Computed values

- Pnma Sb2Se3(100) on Im-3 IrP3(110): r2SCAN+rVV10 with HSE06 band edges valence-band edge of Sb₂Se₃ above that of IrP₃ -1.01 eV, conduction-band edge of Sb₂Se₃ above that of IrP₃ -0.367 eV
- tetragonal Co₂DySiB (P4/mmm): DFT-r2SCAN (remark: 4f moments left out) magnetic moment 0.00 μ_B/atom
- cubic Ge(100) on a cubic GaSb(100) substrate: r2SCAN+rVV10 with HSE06 band edges valence-band edge of Ge above that of GaSb 0.300 eV, conduction-band edge of Ge above that of GaSb 0.357 eV [experimental value: the interface of Ge with GaSb: valence band offset 0.2 eV (Ge's edge is the higher, Ge overlayer on f substrate, photoemission), conduction band offset 0.2 eV (in size, (110) face, amorphous Ge on GaSb(110), staggered gaps, photoemission)]
- cubic HfRu(110) grown on tetragonal ZnF₂(110), coincidence cell 4: r2SCAN+rVV10 (remark: this method failed a lab check: work of separation) work of separation W_sep 1.61 J m-2
- monolayer WSe2 on Ag(111): r2SCAN+rVV10 with HSE06 band edges (remark: this method failed a lab check: a barrier's change between two contacts, against spectra) n-type Schottky barrier height 0.518 eV, p-type Schottky barrier height 1.23 eV
- interface of K₀.₅Na₀.₅SbO₃ with PbTiO₃, (001) orientation, at the in-plane lattice constant of GdScO₃: a dielectric-dependent hybrid + SOC valence-band edge of K₀.₅Na₀.₅SbO₃ above that of PbTiO₃ -1.65 eV, calculated band gap E_g of K₀.₅Na₀.₅SbO₃ 2.19 eV, calculated band gap E_g of PbTiO₃ 2.42 eV
- interface of In₀.₂₅Ga₀.₇₅Sb with Al₀.₁₂₅Ga₀.₈₇₅Sb, (001) orientation, at the in-plane lattice constant of GaSb: HSE06 + SOC conduction-band edge of Al₀.₁₂₅Ga₀.₈₇₅Sb above that of In₀.₂₅Ga₀.₇₅Sb 0.179 eV, valence-band edge of In₀.₂₅Ga₀.₇₅Sb above that of Al₀.₁₂₅Ga₀.₈₇₅Sb 0.138 eV, calculated band gap E_g of In₀.₂₅Ga₀.₇₅Sb 0.400 eV, calculated band gap E_g of Al₀.₁₂₅Ga₀.₈₇₅Sb 0.716 eV
- Fm-3m NdSb(100) on Fm-3m CaO(100): r2SCAN+rVV10 (remark: this method failed a lab check: work of separation) work of separation W_sep 0.566 J m-2
- tetragonal HfO₂(001) on a cubic ZnGa₂O₄(100) substrate: r2SCAN+rVV10 with HSE06 band edges valence-band edge of HfO₂ above that of ZnGa₂O₄ 0.0406 eV, conduction-band edge of HfO₂ above that of ZnGa₂O₄ 1.93 eV
- cubic Na₂S(111) on a trigonal Sm₂O₂Se(011̄1) substrate, coincidence cell 2: r2SCAN+rVV10 with HSE06 band edges (remark: 4f levels left out) valence-band edge of Na₂S above that of Sm₂O₂Se -0.139 eV, conduction-band edge of Na₂S above that of Sm₂O₂Se 0.475 eV
- Pd4P (Cmmm), (131) surface: DFT-r2SCAN surface energy per unit area 1.34 J m-2
- hexagonal Co(0001)/fluorite CaF₂(111) interface: r2SCAN+rVV10 with HSE06 band edges (remark: this method failed a lab check: a barrier's change between two metals on one substrate) n-type Schottky barrier height 3.64 eV, p-type Schottky barrier height 5.85 eV
- Fm-3m MgS(100) on Pbca HfO2(001), fit 2: r2SCAN+rVV10 with HSE06 band edges valence-band edge of MgS above that of HfO₂ 1.88 eV, conduction-band edge of MgS above that of HfO₂ -0.298 eV
- fcc Au(100) grown on trigonal La₂O₂S(0001): r2SCAN+rVV10 (remark: this method failed a lab check: work of separation) work of separation W_sep 0.910 J m-2
- rock-salt InTe(100)/cubic KCl(100) interface, coincidence cell 2: r2SCAN+rVV10 with HSE06 band edges (remark: this method failed a lab check: a barrier's change between two metals on one substrate) n-type Schottky barrier height 3.27 eV, p-type Schottky barrier height 3.33 eV
- Pm-3m KMgF3(100) on I4/mcm SrS2(112), fit 3: r2SCAN+rVV10 work of separation W_sep 0.785 J m-2, smallest cross-interface atomic separation 2.46 Å, interface dipole Δ -0.677 eV
- cubic SrCl₂(111) on a hexagonal CdSe(0001)A substrate, coincidence cell 2: r2SCAN+rVV10 with HSE06 band edges valence-band edge of SrCl₂ above that of CdSe -2.46 eV, conduction-band edge of SrCl₂ above that of CdSe 2.73 eV
- AuSr on amorphous ZrO2: r2SCAN with HSE06 band edges (remark: a learned potential made the glass; doubtful) p-type Schottky barrier height 4.34 eV
- interface of GaAs₀.₆₈₇₅Sb₀.₃₁₂₅ with In₀.₃₇₅Ga₀.₆₂₅As, (001) orientation, at the in-plane lattice constant of In₀.₂₅Al₀.₇₅As: HSE06 + SOC conduction-band edge of In₀.₃₇₅Ga₀.₆₂₅As above that of GaAs₀.₆₈₇₅Sb₀.₃₁₂₅ -0.352 eV, valence-band edge of GaAs₀.₆₈₇₅Sb₀.₃₁₂₅ above that of In₀.₃₇₅Ga₀.₆₂₅As 0.281 eV, calculated band gap E_g of GaAs₀.₆₈₇₅Sb₀.₃₁₂₅ 0.834 eV, calculated band gap E_g of In₀.₃₇₅Ga₀.₆₂₅As 0.764 eV
- cubic ZnS(100) on a rhombohedral CdCN₂(011̄2) substrate: r2SCAN+rVV10 with HSE06 band edges valence-band edge of ZnS above that of CdCN₂ 0.265 eV, conduction-band edge of ZnS above that of CdCN₂ 0.0715 eV
- R-3c Al2O3(01-12) on Pnma GeSe(100): r2SCAN+rVV10 with HSE06 band edges valence-band edge of Al₂O₃ above that of GeSe -3.41 eV, conduction-band edge of Al₂O₃ above that of GeSe 3.46 eV
- interface of β-Al₀.₅Ga₁.₅O₃ with β-Al₁.₅In₀.₂₅Ga₀.₂₅O₃, (010) orientation, at the in-plane lattice constant of β-Al₁.₅Ga₀.₅O₃: a dielectric-dependent hybrid + SOC conduction-band edge of β-Al₁.₅In₀.₂₅Ga₀.₂₅O₃ above that of β-Al₀.₅Ga₁.₅O₃ 0.431 eV, calculated band gap E_g of β-Al₀.₅Ga₁.₅O₃ 5.74 eV, calculated band gap E_g of β-Al₁.₅In₀.₂₅Ga₀.₂₅O₃ 6.49 eV
- monoclinic Ti₃PbSr₄O₁₂ (Cm): DFT-r2SCAN rigidity modulus 84 GPa, elastic modulus (E) 210 GPa
- Re(0001) on top of thortveitite-type Sc₂Si₂O₇(111): r2SCAN+rVV10 (remark: this method failed a lab check: a work of adhesion's change between two substrates) work of separation W_sep 1.49 J m-2, interfacial work of adhesion (bounded above by 2γ of the metal) 1.49 J m-2, contact angle (CA) 122 deg